Task: estimate the r²SCAN+rVV10 shifted to the HSE06 gap result for BaIr2F12 (barium iridium fluoride) (P-1).
Answer: long-wavelength index of refraction 1.79, electronic dielectric constant 3.19, refractive index n (λ = 589 nm) 2.41, long-wavelength Δn 0.076, double refraction for 589 nm light 1.093 and direct absorption edge (α = 1 μm⁻¹) 2.06 eV